Computed values

When a free-standing (101) slab of tetragonal (P42/nmc) ZrO2 with 6 cation layers ((hkl) on the 3.6 × 3.6 × 5.2 Å cell, no adsorbates, 1 Hf replacing Zr per 45 Å² in-plane cell, dopants in the outermost cation plane) is calculated with one-shot HSE06 on r²SCAN+rVV10 orbitals and geometries (remark: not checked against measurements), the solution energy (taking up monoclinic HfO2 and giving off monoclinic ZrO2) is 0.142 eV per Hf.